bare InAs(110) surface, reaction Al(CH3)3(g) → Al(CH3)2* + CH3* (dissociative adsorption; Al(CH3)2 goes to the As atom and CH3 to the In atom) at two bonded surface atoms (bare In and bare As), surface cell area 1.57 nm² / RPBE//r²SCAN+rVV10 (remark: r2SCAN+rVV10 missed its lab check on barriers) / activation barrier (from the adsorbed state) 0.36 eV / transition-state energy (relative to the separated reactants) 0.29 eV / reverse barrier 0.12 eV
TiN(100) (clean surface), reaction [C4H9S]* + Mo(cht)(CO)3 → [C4H9S]Mo(cht)(CO)2* + CO (Mo(cht)(CO)3 = tricarbonyl(cycloheptatriene)molybdenum) at a full inhibitor layer of butanethiol (bound by BuSH → C4H9S* + ½ H2; 5.6 per nm²), 1.78 nm² surface unit cell / optB88-vdW//r²SCAN+rVV10 (remark: not checked against measurements; from a constrained structure, not a true saddle; its electronic state is in doubt; the reference layer relaxed to a lower form) / activation barrier (from the adsorbed state) 5.46 eV
bare Si(100) surface with buckled (asymmetric) dimers ordered p(2×2), reaction HfCl4 → HfCl3* + Cl* (dissociative adsorption), surface cell area 1.18 nm² / r²SCAN+rVV10 (remark: this method missed its lab check on barriers; a lower path may exist; no saddle was found) / activation barrier (from the start of the path) 0.00 eV
alpha-cristobalite SiO2 (101) surface, single silanol coverage 4.9 /nm², reaction O-MoCl4* + N2H4 → O-MoCl3(NHNH2)* + HCl (co-reactant's ligand exchange; following O-H* + MoCl5 → O-MoCl4* + HCl; the grafted Mo is bonded to one O of the surface), surface cell area 1.63 nm² / HSE06-D3(BJ)//r²SCAN+rVV10 with a CCSD(T) cluster correction (remark: r2SCAN+rVV10 missed its lab check on barriers; a lower path may exist) / activation barrier (from the adsorbed state) 1.50 eV / transition-state energy (relative to the separated reactants) -0.23 eV
a-Al2O3 with an OH site density of 7.2 sites/nm², reaction O-H* + SiMe3(NEt2) → O-SiMe3* + HNEt2 (SiMe3(NEt2) = (diethylamino)trimethylsilane), 1.11 nm² surface unit cell / optB88-vdW//r²SCAN+rVV10 (remark: r2SCAN+rVV10 missed its lab check on barriers; one patch of a glass that a learned potential made; the slab has a lower form) / activation barrier (from the adsorbed state) 0.90 eV / transition-state energy (relative to the separated reactants) -0.37 eV
otherwise H-covered Si(001)-2×1, reaction Si2H5* + H* → SiH2* + SiH4(g) (elimination from an adsorbed fragment; the group's SiH3 leaves with the other site's H) at neighbouring atoms of two dimers in one row (Ge-Si2H5 and Ge-H), 2.36 nm² cell / rev-vdW-DF2//r²SCAN+rVV10 (remark: not checked against measurements) / activation barrier 2.19 eV / reverse barrier (from the adsorbed products) 1.50 eV
a-Si3N4 slab terminated by NH2 (4.3 nm⁻²) and NH (4.3 nm⁻²), reaction C2H2N3* + H* → triazole at a full inhibitor layer of 1,2,4-triazole (bound by triazole + NH2* → C2H2N3* + NH3; 3.4 per nm²), 1.16 nm² surface unit cell / optB88-vdW//r²SCAN+rVV10 (remark: r2SCAN+rVV10 missed its lab check on layers' densities and losses; a higher saddle may lie on the way; its edge-sharing tetrahedra may be unusually reactive; one patch of a glass that a learned potential made; the slab has a lower form) / activation barrier 1.72 eV
Al(111) with a terrace Cl density of 5.4 per nm², etch step *AlCl + *Cl → AlCl2(g) (the Al is an adatom, and takes Cl from the terrace), surface unit cell of 1.10 nm² / r²SCAN+rVV10 (remark: not checked against measurements; another form of the site takes a further ligand with no barrier; the saddle may be that of another motion) / activation barrier 0.00 eV / reverse barrier (from the adsorbed products) 0.49 eV